Calculations on the (1 0 0) facet of orthorhombic AuAg₄In (#65) (slab thickness = 8.2 Å) with LDA yield a calculated bandgap of 0.00 eV.
Calculations on a (001)-oriented film of CrAl₁₂ (t ≈ 8 Å, outermost Al atoms replaced with Si) with r2SCAN yield a calculated bandgap of 0.00 eV.
With HSEsol, we obtain for the (0 0 1) facet of tetragonal Mn₃Ni₂ (#123) (slab thickness = 7.6 Å) a calculated bandgap of 0.00 eV.
With PBEsol, we obtain for Ti2MoPd (Fm-3m) a calculated bandgap of 0.00 eV.
With BEEF-vdW, we obtain for orthorhombic In₃Ga₂As₃Sb₂ (#44) a calculated bandgap of 0.00 eV.
With revTPSS, we obtain for orthorhombic titanium orthosilicate (#47) a calculated bandgap of 1.29 eV.
Calculations on a (010) film of Sc2ZrNiAu2Al3 (about 12 Å thick ({10-10} on the underlying hexagonal axes), with Cu for the outermost Au) with HSE12s yield a calculated bandgap of 0.00 eV.
With HSE06, we obtain for the (11-20) surface of SrAl (R-3m) (6.7 Å film) a calculated bandgap of 0.00 eV.
With PBEsol, we obtain for the (11-20) facet of trigonal Pb₂CdTe₃ (#164) (slab thickness = 11.1 Å) a calculated bandgap of 0.60 eV.
With HSE06, we obtain for the (1 0 0) facet of orthorhombic Ag₂GeS₂Te (#44) (slab thickness = 8.3 Å) a calculated bandgap of 2.01 eV.
Calculations on the (001) surface of NiTi2O5 (Cmcm) (9.8 Å film) with HSE06 yield a calculated bandgap of 3.57 eV.
With r2SCAN, we obtain for the (1 1 0) facet of tetragonal ScZrN₂ (#123) (slab thickness = 4.5 Å) a calculated bandgap of 0.00 eV.